First-principles data

(101) surface of α-cristobalite SiO2 with a single-silanol density of 4.9 nm⁻², etch step (*O)3Sn(OH) + HCl(g) → (*O)3SnCl + H2O(g) (HCl replacing OH; Sn in place of the reacting Si atom), 1.63 nm² cell by HSE06-D3(BJ)//r²SCAN+rVV10 with a CCSD(T) cluster correction (remark: not checked against measurements) => adsorption energy before reaction (negative if bound) -0.34 eV, reaction energy (from the separated reactants to the separated products) -0.55 eV, reaction energy (from the separated reactants to the adsorbed products, before desorption) -1.12 eV, desorption energy of the gaseous product 0.57 eV
Si(001)-(2×1):H, reaction GeH2(g) + H* → GeH3* (insertion in a surface bond) at a surface Si atom, 2.36 nm² cell by rev-vdW-DF2//r²SCAN+rVV10 (remark: not checked against measurements) => adsorption energy before reaction (negative if bound) -0.95 eV, reaction energy (from the separated reactants to the product) -2.00 eV
Si0.5Ge0.5(100)-(2×1), with one H on each dimer atom, etch step (*Si)2(*SiH)GeH + HF(g) → (*Si)2GeHF + *SiH2 (HF breaking the Ge-Si dimer bond), at a site where one Ge atom starts bonded to H at 1.54, Si at 2.40, Si at 2.41, Si at 2.44 Å, 1.22 nm² cell by RPBE//r²SCAN+rVV10 (remark: not checked against measurements; one random arrangement of the alloy) => adsorption energy before reaction (negative if bound) 0.04 eV, reaction energy (from the separated reactants to the product) -0.04 eV
stepped (000-1) surface of 4H-SiC (bilayer step height), all other surface sites capped by H, reaction N2(g) → N2* (addition to dangling bonds; one N atom bonds to each site) at an atom of a step's edge and a top atom bonded to it (bare Si and bare C), 2.62 nm² cell by rev-vdW-DF2//r²SCAN+rVV10 (remark: not checked against measurements) => adsorption energy before reaction (negative if bound) -0.15 eV, reaction energy (from the separated reactants to the product) 0.77 eV
unpassivated Ge(100) p(2×2) surface with buckled dimers, reaction HfCl4 → HfCl3* + Cl* (dissociative adsorption), 1.28 nm² cell by RPBE//r²SCAN+rVV10 (remark: not checked against measurements) => adsorption energy before reaction (negative if bound) -0.04 eV, reaction energy (from the separated reactants to the product) 0.13 eV, reaction energy (from the separated reactants to the product, at the best site found) 0.37 eV
bare monoclinic HfO2(-111), ligand transfer O* + CCl4 → O-CCl3* + Cl*, which hands Cl to a top Hf atom (originally bonded to 6 O), 1.31 nm² cell by rev-vdW-DF2//r²SCAN+rVV10 (remark: not checked against measurements) => adsorption energy before reaction (negative if bound) -0.66 eV
H/InN(0001), reaction SiH4(g) + H* → SiH3* + H2(g) (exchange with a surface group; the molecule's Si atom gives one of its own H atoms to the leaving group, and takes the surface's) at a surface In atom, H on three top atoms in four, 1.30 nm² cell by ωB97M-V//r²SCAN+rVV10 (remark: not checked against measurements) => adsorption energy before reaction (negative if bound) -0.55 eV, reaction energy (from the separated reactants to the separated products) -0.32 eV, reaction energy (from the separated reactants to the adsorbed products, before desorption) -0.54 eV, desorption energy of the gaseous product 0.22 eV